Computed values

formula & space group & measured & functional & remark & calculated band gap [eV] \\
\hline
RbTlS₂ & No. 140 & - & HSE06 & - & 2.36 \\
Ba₂ErCl₇ & No. 14 & - & HSE06 & 4f levels left out & 6.32 \\
CaSc₂Hf₃Pt₄Sn₃Bi₂Te & No. 115 & - & HSE06 & - & 0.00 \\
SrFe₂O₄ & No. 29 & - & HSE06 & - & 4.34 \\
B1 aluminum nitride & - & AlN (2H, P63mc): band gap 6.2 eV (direct) & GW (G0W0 from r2SCAN) & - & 6.92 \\
SrLaGaSnO6 & P21 & - & HSE06 & - & 4.39 \\
ThZr₂N₄ & No. 227 & - & r2SCANh & - & 1.40 \\
Ni2In-type calcium fluoride & - & CaF2 (fluorite, Fm-3m): band gap 12.0 eV & HSE06 & - & 8.32 \\